DFT results

crystal & system & theory & remark & highest occupied state of the slab's upper half relative to the vacuum level [eV] & LUMO level of the upper half of the slab relative to vacuum [eV] \\
\hline
initially bare α-Al2O3(0001), after replacing 10.2 O per nm² by S & 1.37 nm² cell & r2SCAN+rVV10 & a rebuilt layer, which a real surface needn't reach & -6.92 & -3.22 \\
mixed H/Br-terminated Ge(110), made from the one-H-per-top-Ge-atom surface by replacing 8.8 H per nm² with Br & 1.36 nm² cell & HSE06//r2SCAN+rVV10 & a rebuilt layer, which a real surface needn't reach; r2SCAN+rVV10 missed its lab check on level shifts & -6.08 & -4.83 \\